CsSnI2Br perovskite [P4/mmm]
functional: PET-OMat-S (machine-learned potential)
E_f: -1.17 eV atom⁻¹